PmAgCr2O8 [I-4m2, tetragonal] was studied in r2SCAN shifted to the HSE06 gap, where its refractive index at long wavelengths equals 2.23, its electronic permittivity equals 4.96, its refractive index at 589 nm equals 2.37, its birefringence at long wavelengths equals 0.110, its birefringence at 589 nm equals 0.127 and its onset of direct absorption at 1 per μm equals 3.06 eV.

CuCrF5 [C2/m, monoclinic] was studied in r2SCAN + SOC, where its orbital moments (spins along b, Cu) equals 0.030 μB, its orbital moments (spins along b, Cr) equals -0.026 μB, its orbital moments (spins along [−0.89 0 1], Cu) equals 0.033 μB and its orbital moments (spins along [−0.89 0 1], Cr) equals -0.027 μB.

CsLuCoSe3 [Cmcm, orthorhombic] was studied in r2SCAN+rVV10, where its electrons per atom (filled shells, Cs 5p) equals 6.0, its band centre from the valence band top (filled shells, Cs 5p) equals -8.32 eV, its electrons per atom (filled shells, Lu 5d) equals 2.0, its electrons per atom (filled shells, Lu 4f) equals 14, its band centre from the valence band top (filled shells, Lu 4f) equals -4.46 eV and its electrons per atom (filled shells, Co 3d) equals 7.5.

Within r2SCAN+rVV10, C11H16ClN5O2 [Cc, monoclinic] is found to have a nearest neighbours (C–H) of 1.08 Å, a nearest neighbours (C–N) of 1.31 Å, a nearest neighbours (C–O) of 1.42 Å and a nearest neighbours (C–Cl) of 1.75 Å.

Within DFT-r2SCAN, MgNiGe2 [P4/nmm, tetragonal] is found to have a reflectance (450 nm) of 59 %, a reflectance (550 nm) of 55 %, a reflectance (633 nm) of 52 % and a reflectance (650 nm) of 52 %.

Y3Ag3HfTe8 [R-3m, rhombohedral] was studied in r2SCAN+rVV10, where its computed least direct gap with spin-orbit coupling equals 0.60 eV.

Within DFT-r2SCAN, K2Bi2O5 [P1, triclinic] is found to have a volume of 19.5 Å³ per atom.

Nb5Ru6Sn [Immm] was studied in DFT-r2SCAN, where its resistivity times mean free path along worst axis equals 22.7 ×10⁻¹⁶ Ω m².

NiCuSn4 [P4/mmm] was studied in DFT-r2SCAN, where its mean Bader basin volume (Ni) equals 15.3 Å³, its mean Bader basin volume (Cu) equals 15.5 Å³ and its mean Bader basin volume (Sn) equals 23.9 Å³.

Within r2SCAN + SOC, Cs2ZnTiS4 [Fddd, orthorhombic] is found to have a valence spin splitting of 0.00 meV, a valence spin splitting coefficient α of 0.00 eV Å, a conduction spin splitting of 0.00 meV and a conduction spin splitting coefficient α of 0.00 eV Å.

Within DFT-r2SCAN, EuHBr [P4/nmm] is found to have a field gradient Vzz (Eu) of 5.01 ×10²¹ V/m², a field gradient's asymmetry (Eu) of 0.00, a quadrupole coupling size (Eu) of 109 MHz, a highest NQR line (Eu) of 32.8 MHz, a field gradient Vzz (H) of -0.016 ×10²¹ V/m² and a field gradient's asymmetry (H) of 0.00.

Within r2SCAN shifted to the HSE06 gap, NdClF2 [Cmcm, orthorhombic] (remark: 4f levels left out) is found to have an onset of direct absorption at 1 per μm of 7.08 eV, a computed onset above band gap of 0.47 eV, an onset of direct absorption at 10 per μm of 7.54 eV, a direct absorption at 589 nm of 0.00 per μm and an efficiency of an ideal solar cell 0.5 μm thick by direct absorption of 0.0 %.